With LDA, we obtain for Co1 Ni1 Pd1 (P3m1) a DOS within ~0.4 eV of EF of 1.276 states/eV per atom, a spin polarization ratio near the Fermi energy of -60.87 % and a largest atomic spin magnetic moment of 1.752 Bohr magnetons.

With GGA-PBE, we obtain for In2MnNi (P4/mmm) a DOS within ~0.4 eV of EF of 0.579 states/eV per atom, a spin polarization ratio near the Fermi energy of -19.83 % and a largest atomic spin magnetic moment of 3.277 Bohr magnetons.

Calculations on Pt2GeSi (Pmc21) with GGA-PBE yield a DOS within ~0.4 eV of EF of 0.264 states/eV per atom.

With r2SCAN+rVV10, we obtain for Mo1 Nb1 S1 Se3 (Pmm2) a DOS within ~0.4 eV of EF of 0.419 states/eV per atom.